KNa2CuO2 in I4mm, (100) surface, ending in KNa2CuO2 over KNa2CuO2
functional: r2SCAN meta-GGA
filled surface states above valence top: 0.15 eV
empty surface states below conduction bottom: 0.62 eV
tensile surface stress averaged over directions: 0.2 N/m

SrMnSbF in P4/nmm, (101) surface, ending in Sb over MnF
functional: r2SCAN meta-GGA
filled surface states above valence top: 0.49 eV
tensile surface stress averaged over directions: 0.3 N/m

(001)-oriented RbFeP2O7 surface in P21/c, terminated by a half layer of O, with a half layer of O and Rb beneath
functional: r2SCAN+U
filled surface states above valence top: 0.51 eV
tensile surface stress averaged over directions: 1.0 N/m

BaCrF4 in I4/mcm, (101) surface, ending in half a plane of Cr over F
functional: r2SCAN+U
filled surface states above valence top: 0.25 eV
tensile surface stress averaged over directions: -0.3 N/m

NaH3Se2O6 in P21/c, (10-1) surface, ending in H (out of HO) over O, O (out of HO), O, NaHSe2, O and HO
functional: r2SCAN meta-GGA
filled surface states above valence top: 0.10 eV
tensile surface stress averaged over directions: 0.1 N/m

ZnTa2O6 in Imm2, (110) surface, ending in half a plane of O over O and Ta
functional: r2SCAN meta-GGA
filled surface states above valence top: 0.11 eV
tensile surface stress averaged over directions: -2.6 N/m

GeAs2O7 in P-1, (110) surface, ending in half a plane of O over As
functional: r2SCAN meta-GGA
filled surface states above valence top: 1.03 eV
empty surface states below conduction bottom: 0.11 eV
tensile surface stress averaged over directions: 1.9 N/m

NaBeB3O6 in Pna21, (110) surface, ending in O over Na
functional: r2SCAN meta-GGA
filled surface states above valence top: 2.22 eV
tensile surface stress averaged over directions: -1.1 N/m

(101)-oriented scheelite-type KTcO4 surface in I41/a, O-terminated, with O, Tc and O beneath
functional: r2SCAN meta-GGA
filled surface states above valence top: 0.38 eV
tensile surface stress averaged over directions: 0.1 N/m

(100)-oriented BaP2O6 surface in P21/c, O-terminated, with O and Ba beneath
functional: r2SCAN meta-GGA
filled surface states above valence top: 0.19 eV
empty surface states below conduction bottom: 0.15 eV
tensile surface stress averaged over directions: 0.5 N/m

(11-22)-oriented LaInTeO6 surface in P312, O-terminated, with O beneath
functional: r2SCAN meta-GGA
filled surface states above valence top: 0.66 eV
empty surface states below conduction bottom: 0.21 eV
tensile surface stress averaged over directions: 0.9 N/m

(20-1)-oriented X2-Lu2SiO5 surface, O-terminated, with O beneath
functional: r2SCAN meta-GGA
filled surface states above valence top: 0.11 eV
empty surface states below conduction bottom: 0.37 eV
tensile surface stress averaged over directions: 2.2 N/m

rynersonite (CaTa2O6), (201) slab, terminated by 2 O, with 2 O and Ca beneath
functional: r2SCAN meta-GGA
filled surface states above valence top: 0.65 eV
tensile surface stress averaged over directions: 1.2 N/m

Ca2Hf7O16 in R-3, (0001) surface, ending in 3 O over 3 Hf
functional: r2SCAN meta-GGA
filled surface states above valence top: 0.24 eV
tensile surface stress averaged over directions: 5.7 N/m

(10-14)-oriented CoSn(BO3)2 surface in R-3, terminated by 2 O, with CoSnB2O2 beneath
functional: r2SCAN+U
filled surface states above valence top: 0.49 eV
empty surface states below conduction bottom: 0.43 eV
tensile surface stress averaged over directions: 1.9 N/m

(20-1)-oriented BaCF surface in C2/m, F-terminated, with C beneath
functional: r2SCAN meta-GGA
filled surface states above valence top: 0.28 eV
tensile surface stress averaged over directions: 0.4 N/m

Sr3Cr2MoO9 in P-3m1, (10-11) surface, ending in half a plane of SrO over CrO2, SrO and MoO2
functional: r2SCAN+U
filled surface states above valence top: 0.87 eV
tensile surface stress averaged over directions: -0.4 N/m

(101)-oriented stibnite Sb2S3 surface, S-terminated, with S beneath
functional: r2SCAN+rVV10
filled surface states above valence top: 0.14 eV
tensile surface stress averaged over directions: 0.2 N/m

(210)-oriented ZrOS surface in P213, O-terminated, with O and S beneath
functional: r2SCAN meta-GGA
filled surface states above valence top: 0.37 eV
tensile surface stress averaged over directions: 1.6 N/m

(010)-oriented Pr(SO4)Cl surface in P21/c, Pr-terminated, with O beneath
functional: r2SCAN meta-GGA
remark: 4f levels left out
filled surface states above valence top: 0.15 eV
empty surface states below conduction bottom: 0.14 eV
tensile surface stress averaged over directions: -1.2 N/m

(010)-oriented C6H8Cl2O4Pb2 surface in P21/c, Cl-terminated, with Pb beneath
functional: r2SCAN+rVV10
filled surface states above valence top: 0.10 eV
empty surface states below conduction bottom: 0.16 eV
tensile surface stress averaged over directions: 0.8 N/m

scandium indium fluoride ScInF6 in R-3, (10-14) slab, terminated by 2 F, with ScInF2 beneath
functional: r2SCAN meta-GGA
filled surface states above valence top: 1.53 eV
tensile surface stress averaged over directions: 0.0 N/m

dysprosium cobalt aluminum sulfide Dy3CoAlS7 in P63, (10-10) slab, terminated by a half layer of Co, with S, S, S, Dy, Dy, S, AlS, Dy, S, S, S, S, Dy, AlS, S, Dy, Dy, S, S, S and 2 Co beneath
functional: r2SCAN meta-GGA
remark: 4f levels left out
filled surface states above valence top: 0.31 eV
tensile surface stress averaged over directions: -0.5 N/m

(110)-oriented ZnGeN2 surface in I-42d, N-terminated, with ZnGe beneath
functional: r2SCAN meta-GGA
filled surface states above valence top: 0.18 eV
tensile surface stress averaged over directions: -0.2 N/m